Computed values

| formula | case | method | remark | energetically favored charge state across the whole 4H-SiC bandgap [e] |
|---|---|---|---|---|
| O vacancy near the interface of nitrided SiO2 on 4H-SiC(11-20) | layer: amorphous SiO$_{2}$, distance from interface 1: 4.6 Å, bonded atoms: 2 Si | TASK | one site in one model; shallow levels aren't counted | 0.00 |